Simulation summary

We ran r2SCAN+rVV10 on SrSnOTe in Pnma (T = 600 K) and found that its phonon frequency below which 50% of the heat is carried for a grain size of 100 nm is 34 cm-1 and its phonon frequency below which 90% of the heat is carried for a grain size of 100 nm is 136 cm-1.

We ran DFT (r2SCAN) on LiCaMgSiN3 in C2/m (T = 600 K) and found that its phonon frequency below which 50% of the heat is carried for a grain size of 100 nm is 131 cm-1 and its phonon frequency below which 90% of the heat is carried for a grain size of 100 nm is 479 cm-1.

We ran DFT (r2SCAN) on BaAl2Ti2O8 in P-3 (at 600 K) and found that its phonon frequency below which 50% of the heat is carried for a grain size of 100 nm is 90 cm-1 and its phonon frequency below which 90% of the heat is carried for a grain size of 100 nm is 429 cm-1.

When Li16Ta2ON8 in R-3 (T = 600 K) is calculated with DFT (r2SCAN), the phonon frequency below which 50% of the heat is carried for a grain size of 100 nm is 77 cm-1 and the phonon frequency below which 90% of the heat is carried for a grain size of 100 nm is 256 cm-1.

We ran DFT (r2SCAN) on CeVO4Cl in C2/m (T = 300 K) and found that its phonon frequency below which 50% of the heat is carried for a grain size of 100 nm is 60 cm-1 and its phonon frequency below which 90% of the heat is carried for a grain size of 100 nm is 315 cm-1.

We ran DFT (r2SCAN) on Ni8GeSi7 in P-1 (T = 600 K) and found that its phonon frequency below which 50% of the heat is carried for a grain size of 100 nm is 75 cm-1 and its phonon frequency below which 90% of the heat is carried for a grain size of 100 nm is 149 cm-1.

When Sr3P3N7 in P2/c (T = 300 K) is calculated with DFT (r2SCAN), the phonon frequency below which 50% of the heat is carried for a grain size of 100 nm is 75 cm-1 and the phonon frequency below which 90% of the heat is carried for a grain size of 100 nm is 523 cm-1.

When La6RhO12 in R-3 (at 300 K) is calculated with DFT (r2SCAN), the phonon frequency below which 50% of the heat is carried for a grain size of 100 nm is 55 cm-1 and the phonon frequency below which 90% of the heat is carried for a grain size of 100 nm is 155 cm-1.